{"formula": "C₂₈H₁₆N₂", "sg": "C2/c", "xc": "vdW-DF2", "theoretical smallest direct gap [eV]": 1.536}
{"formula": "WMo₂Se₆", "sg": "P6̄m2", "case": "-1.5% biaxial strain in the (0001) plane", "xc": "DD-r2SCANH", "theoretical smallest direct gap [eV]": 2.059}
{"formula": "Ca₃Mg₂Cu₂P₄", "sg": "P3̄m1", "xc": "PBE0", "theoretical smallest direct gap [eV]": 2.673, "median energy of the optical transitions [eV]": 5.313}
{"formula": "RaAg₂SiS₄", "sg": "I222", "case": "+3.6% shear strain between [010] and [001]", "xc": "DFT-r2SCAN", "theoretical smallest direct gap [eV]": 1.857}
{"formula": "Cd₆S₂Se₃Te", "sg": "Cm", "xc": "SCAN+rVV10", "theoretical smallest direct gap [eV]": 0.648}
{"formula": "CuBiOTe", "sg": "P4/nmm", "xc": "DFT-HSE06", "theoretical smallest direct gap [eV]": 0.755}
{"formula": "bismuthinite (Bi₂S₃)", "case": "+3% biaxial strain in the (100) plane", "xc": "r2SCAN+D3(BJ)", "theoretical smallest direct gap [eV]": 1.702, "experimental value": "Bi2S3 (Pnma): smallest direct gap = 1.7 eV (electrodeposited film)"}
{"formula": "Sr2AuP", "sg": "R3m", "case": "on the lattice of Ba2AuP", "xc": "DFT-HSE06", "theoretical smallest direct gap [eV]": 1.525, "hole mass (harmonic mean over directions) [m_e]": 1.534, "shear modulus (Hill average) [GPa]": 6.33, "Young's modulus (Hill average) [GPa]": 16.52, "elastic constant C11 [GPa]": 39.33, "elastic constant C12 [GPa]": 10.58}